First-principles data

We ran r²SCAN with spin-orbit coupling on TaRhSn [F-43m] and found that its spin-orbit split-off energy ΔSO (r2SCAN) is 0.075 eV, its VBM spin splitting (r2SCAN) is 0.000 meV, its r2SCAN-calculated Rashba SOC parameter α of the VB edge is 0.00 eV Å, its CB-edge spin splitting Δc from r2SCAN is 0.000 meV and its r²SCAN conduction-band-edge Rashba constant is 0.04 eV Å.

When Cd2GeSiAs4 [I-4] is calculated with r²SCAN with spin-orbit coupling, the spin-orbit split-off energy ΔSO (r2SCAN) is 0.302 eV, the VBM spin splitting (r2SCAN) is 7 meV, the r2SCAN-calculated Rashba SOC parameter α of the VB edge is 0.33 eV Å, the fraction of the valence-band-edge spin texture along a single axis (r2SCAN) is 50 % and the CB-edge spin splitting Δc from r2SCAN is 0.000 meV.

When ZnIn2Te4 [I-4] is calculated with r²SCAN with spin-orbit coupling, the spin-orbit split-off energy ΔSO (r2SCAN) is 0.803 eV, the VBM spin splitting (r2SCAN) is 1 meV, the r2SCAN-calculated Rashba SOC parameter α of the VB edge is 0.19 eV Å, the CB-edge spin splitting Δc from r2SCAN is 2 meV and the r²SCAN conduction-band-edge Rashba constant is 0.26 eV Å.

We ran r²SCAN with spin-orbit coupling on LiSrAs [P-62m] and found that its spin-orbit split-off energy ΔSO (r2SCAN) is 0.234 eV, its VBM spin splitting (r2SCAN) is 0.000 meV, its r2SCAN-calculated Rashba SOC parameter α of the VB edge is 0.00 eV Å, its CB-edge spin splitting Δc from r2SCAN is 0.000 meV and its r²SCAN conduction-band-edge Rashba constant is 0.00 eV Å.

We ran r²SCAN with spin-orbit coupling on MgZn3Te4 [I-42m] and found that its spin-orbit split-off energy ΔSO (r2SCAN) is 0.854 eV, its VBM spin splitting (r2SCAN) is 0.000 meV, its CB-edge spin splitting Δc from r2SCAN is 0.000 meV, its r²SCAN conduction-band-edge Rashba constant is 0.06 eV Å and its fraction of the CBM spin texture along a single axis (r2SCAN) is 50 %.